DFT results

formula & system & theory & remark & result \\
\hline
(001) silicon with a SiO2 overlayer & Si dangling bond (backed by three Si, a model of the Pb1 centre) with added O near the interface, 0.7 Å into the Si from interface 2 & r²SCAN & one site in one model; the site was built around H, so may be tight; a lower structure may be missing; not checked against measurements & Eb(O) at constant q = -1 (vs. free O atom, Eb > 0 means bound) 5.66 eV; BE relative to gas-phase atomic O (EF = (EC + EV)/2 of Si, positive = favorable binding) 5.35 eV; energy required to remove O as a free atom with EF at the bottom of the Si conduction band 5.66 eV \\
Si dangling bond (backed by one Ge, one O and one Si) with added O near the interface of HfO2/SiO2 on Si0.75Ge0.25(001) strained to Si & 0.6 Å into the Si0.75Ge0.25 from interface 1, the upper (001) face of Si0.75Ge0.25 against SiO2 & r²SCAN & one site in one model; the site was built around H, so may be tight; a lower structure may be missing; not checked against measurements & Eb(O) at constant q = 0 (vs. free O atom, Eb > 0 means bound) 5.82 eV \\